{"compound": "LiAuPbTe2", "space_group": "P2/c", "method": "r²SCAN", "formation energy per atom [eV per atom]": -0.53}